Calculated properties

Formula  Symmetry  Theory  Formation energy [eV per atom]
InMoO4  P-3m1, No. 164  r²SCAN+U  -1.81